Calculations on interstitial H near the interface of Si3N4 on the polar faces of Al0.25Ga0.75N (0.1 Å into the amorphous Si3N4 from interface 2, the N face, (000-1), of Al0.25Ga0.75N against Si3N4, bonded to 1 N at charge +1, bonded to 1 Si at charge -1, Fermi level at the VBM of Al0.25Ga0.75N, against H2 molecules) with HISS (remark: one site in one model; the H stays a proton, with its electrons on the stack's own atoms; not checked against measurements) yield an E^f (q = 0) of 0.13 eV. With a mean-field microkinetic model on optB88-vdW//rev-vdW-DF2 (worse than guessing on published processes), we obtain for the three-step Rh(EtCp)(chd)/O2/H2 thermal ALD process for Rh on Rh(100) (doses: 10 Pa for 2 s then 100 Pa for 10 s then 100 Pa for 10 s, with 5 s purges, chd: 1,3-cyclohexadiene) (remark: this model missed its lab check; the model has no sink for the precursor's carbon, so any that stays limits growth; saturation is unsure, as dense layers rebuild the surface; no growth of Rh, with solid C favoured; that may be false, as this functional puts deposition too far uphill) a net growth per cycle (GPC) of Rh at 100 °C of 0.00 atoms/nm². With PBEsol ΔSCF on r2SCAN+rVV10 geometries, we obtain for an As atom (bonded to 3 H, and to Hf of the surface) of intact adsorbed AsH3 on hydroxylated m-HfO2(001) at a bridging OH coverage of 7.6 nm⁻² (coverage 0.95 per nm²) (remark: its lab check passed, but had no case like this; its calibration, in a metal, may not carry over) an As 3d5/2 core ionization energy (relative to the vacuum level of the surface with no adsorbate, calibrated using one experimental peak) of 48.02 eV. With rev-vdW-DF2, we obtain for the reaction AlH(dmap)* → AlH* + dmap* on Ni(111) (dmap: 1-dimethylamino-2-propoxide) (remark: this method puts whole depositions too far uphill) a reaction energy with each species adsorbed separately of -0.27 eV.